DFT results

Calculations on a sheet of Hf2PtSnS8 with DFT-HSE06 yield a calculated minimum direct band gap of 2.208 eV.
Calculations on Hf4CN2 (No. 66) with DFT-PBEsol yield a theoretical density of 13.49 g/cm³, an average nearest-neighbour interatomic distance of 2.220 Å, a lattice constant a of 6.389 Å, a unit-cell parameter b of 9.092 Å and a length of lattice vector c of 6.391 Å.
With PET-MAD-S 1.6 (machine-learned potential), we obtain for Li6Pb5Al (No. 156) a formation energy from the elements of -0.2 eV/atom.
Calculations on Mg2ZnO3 (No. 164) ((0001) in-plane biaxial strain of +2%) with DFT-PBEsol yield an electron effective mass of 0.32 m₀.